Computed values

Ti2ZrSi6 in Cmcm by DFT-r2SCAN => energy of formation -0.57 eV per atom
Pb2BrF3 in Pmn21 by optB86b-vdW => density 7.75 g/cm³, energy above competing phases 89 meV/atom
Bi2Pd2Ba in P21/m by DFT-r2SCAN => energy of formation -0.70 eV per atom
La2Rh2CdH5 in P4/mbm by r²SCAN+D4 => net moment 0.00 μB per atom